{"formula": "monoclinic Ga6 Mg1 Pd1", "sg": "C2/m", "xc": "DFT (r2SCAN)", "interband ε2 (3 eV)": 12, "interband ε2 (5 eV)": 3.8}
{"formula": "Ti2PdCu", "sg": "P4/mmm", "xc": "DFT (r2SCAN)", "interband ε2 (0.5 eV)": 73, "interband ε2 (0.75 eV)": 39, "interband ε2 (1 eV)": 32, "interband ε2 (1.25 eV)": 24, "interband ε2 (1.5 eV)": 18, "interband ε2 (2 eV)": 12}
{"formula": "SrScMg2In4", "sg": "R-3m", "xc": "DFT (r2SCAN)", "interband ε2 (3 eV)": 15, "interband ε2 (5 eV)": 4.6}
{"formula": "CaIr2Si2", "sg": "I4/mmm", "xc": "DFT (r2SCAN)", "interband ε2 (0.5 eV)": 9.3, "interband ε2 (0.75 eV)": 12, "interband ε2 (1 eV)": 19, "interband ε2 (1.25 eV)": 22, "interband ε2 (1.5 eV)": 15, "interband ε2 (2 eV)": 14}
{"formula": "orthorhombic Ag4 Au4 La3", "sg": "Immm", "xc": "DFT (r2SCAN)", "interband ε2 (3 eV)": 5.8, "interband ε2 (5 eV)": 6.9}
{"formula": "triclinic Ag2 Se3 Te2", "sg": "P-1", "xc": "r2SCAN+rVV10", "interband ε2 (0.5 eV)": 34, "interband ε2 (0.75 eV)": 31, "interband ε2 (1 eV)": 35, "interband ε2 (1.25 eV)": 33, "interband ε2 (1.5 eV)": 35, "interband ε2 (2 eV)": 25}
{"formula": "monoclinic Au6 Ge2 Sb1", "sg": "C2/m", "xc": "DFT (r2SCAN)", "interband ε2 (3 eV)": 7.2, "interband ε2 (5 eV)": 5.0}
{"formula": "tetragonal Bi1 Pt7 Sb2", "sg": "I4/mmm", "xc": "DFT (r2SCAN)", "interband ε2 (0.5 eV)": 74, "interband ε2 (0.75 eV)": 73, "interband ε2 (1 eV)": 61, "interband ε2 (1.25 eV)": 47, "interband ε2 (1.5 eV)": 37, "interband ε2 (2 eV)": 24}
{"formula": "tetragonal As1 Sn5 Te4", "sg": "I4/mmm", "xc": "r2SCAN+rVV10", "interband ε2 (3 eV)": 15, "interband ε2 (5 eV)": 2.5}
{"formula": "cubic La12 Ni6 Te1", "sg": "Im-3", "xc": "DFT (r2SCAN)", "interband ε2 (0.5 eV)": 82, "interband ε2 (0.75 eV)": 57, "interband ε2 (1 eV)": 41, "interband ε2 (1.25 eV)": 29, "interband ε2 (1.5 eV)": 24, "interband ε2 (2 eV)": 17}
{"formula": "monoclinic C1 Ca2 Ru2 Si2", "sg": "C2/m", "xc": "DFT (r2SCAN)", "interband ε2 (0.5 eV)": 19, "interband ε2 (0.75 eV)": 21, "interband ε2 (1 eV)": 21, "interband ε2 (1.25 eV)": 16, "interband ε2 (1.5 eV)": 16, "interband ε2 (2 eV)": 13}
{"formula": "SrPd4In2", "sg": "I4/mcm", "xc": "DFT (r2SCAN)", "interband ε2 (0.5 eV)": 52, "interband ε2 (0.75 eV)": 28, "interband ε2 (1 eV)": 24, "interband ε2 (1.25 eV)": 21, "interband ε2 (1.5 eV)": 16, "interband ε2 (2 eV)": 13}
{"formula": "tetragonal Ag1 Ba1 Ca1 Sr2", "sg": "P4/mmm", "xc": "DFT (r2SCAN)", "interband ε2 (3 eV)": 3.6, "interband ε2 (5 eV)": 1.9}
{"formula": "L12 LuPd3", "xc": "DFT (r2SCAN)", "interband ε2 (0.5 eV)": 3.3, "interband ε2 (0.75 eV)": 8.5, "interband ε2 (1 eV)": 11, "interband ε2 (1.25 eV)": 4.2, "interband ε2 (1.5 eV)": 9.1, "interband ε2 (2 eV)": 11}
{"formula": "ZrNiPtZn", "sg": "F-43m", "xc": "DFT (r2SCAN)", "interband ε2 (0.5 eV)": 153, "interband ε2 (0.75 eV)": 104, "interband ε2 (1 eV)": 33, "interband ε2 (1.25 eV)": 14, "interband ε2 (1.5 eV)": 11, "interband ε2 (2 eV)": 10}
{"formula": "tetragonal Nb1 Pd15 Sn4", "sg": "P4/mmm", "xc": "DFT (r2SCAN)", "interband ε2 (3 eV)": 15, "interband ε2 (5 eV)": 6.4}
{"formula": "hexagonal B6 W1 Zr2", "sg": "P6/mmm", "xc": "DFT (r2SCAN)", "interband ε2 (3 eV)": 13, "interband ε2 (5 eV)": 10}
{"formula": "cubic Nb1 Ni1 Sn1", "sg": "F-43m", "xc": "DFT (r2SCAN)", "interband ε2 (0.5 eV)": 15, "interband ε2 (0.75 eV)": 12, "interband ε2 (1 eV)": 6.6, "interband ε2 (1.25 eV)": 4.8, "interband ε2 (1.5 eV)": 4.0, "interband ε2 (2 eV)": 17}
{"formula": "hexagonal Cu2 In3 Ir1 Mg3", "sg": "P-62m", "xc": "DFT (r2SCAN)", "interband ε2 (3 eV)": 13, "interband ε2 (5 eV)": 4.5}
{"formula": "CuZn3", "sg": "Cmcm", "xc": "DFT (r2SCAN)", "interband ε2 (0.5 eV)": 26, "interband ε2 (0.75 eV)": 19, "interband ε2 (1 eV)": 5.7, "interband ε2 (1.25 eV)": 4.8, "interband ε2 (1.5 eV)": 5.9, "interband ε2 (2 eV)": 17}
{"formula": "hexagonal calcium iridate", "sg": "P6_322", "xc": "DFT (r2SCAN)", "interband ε2 (0.5 eV)": 1.2, "interband ε2 (0.75 eV)": 0.26, "interband ε2 (1 eV)": 0.10, "interband ε2 (1.25 eV)": 0.07, "interband ε2 (1.5 eV)": 0.06, "interband ε2 (2 eV)": 0.03}
{"formula": "monoclinic La1 Mg3 Pt1", "sg": "P2_1/m", "xc": "DFT (r2SCAN)", "interband ε2 (3 eV)": 8.3, "interband ε2 (5 eV)": 4.7}
{"formula": "Ta2FeRh", "sg": "P4/mmm", "xc": "DFT (r2SCAN)", "interband ε2 (0.5 eV)": 81, "interband ε2 (0.75 eV)": 55, "interband ε2 (1 eV)": 48, "interband ε2 (1.25 eV)": 39, "interband ε2 (1.5 eV)": 28, "interband ε2 (2 eV)": 20}
{"formula": "tetragonal Mo1 Nb14 Ta1", "sg": "P4/mmm", "xc": "DFT (r2SCAN)", "interband ε2 (3 eV)": 19, "interband ε2 (5 eV)": 22}